- Yb$_3$O$_4$Br (Cmcm): r2SCAN Br 4p electron count per atom (filled states) 5.3, centroid of the occupied Br 4p PDOS (E$_{VBM}$ = 0) -2.43 eV